First-principles data

Q: What does HSE give for TlCdI3 [Pnma]?
A: The calculated Eg^dir is 2.93 eV.

Q: What does r²SCAN give for Lu2Ni2Sn [Immm]?
A: The B0 is 106 GPa.

Q: What does r²SCAN give for Li2CdSiO4 [I-42m]?
A: The density is 4.23 g/cm3, the formation energy with respect to competing phases is 13 meV per atom and the cohesive energy of the solid is 4.91 eV/atom.

Task: estimate the HSE result for ReP4 [Pbca].
Answer: calculated Eg^dir 1.49 eV and calculated Eg^SOC 1.39 eV